Computed values

The (1 1 0) face of YCu in Pm-3m (12.1-Å-thick slab) was studied in PBE, where its surface formation energy equals 1.08 J m-2. Within HSE06@PBE, CdZnIn4O8 in F-43m is found to have a computed width of the largest electronic gap close to EF of 2.626 eV and a computed energy of the lowest unoccupied state relative to the highest occupied state of 2.626 eV.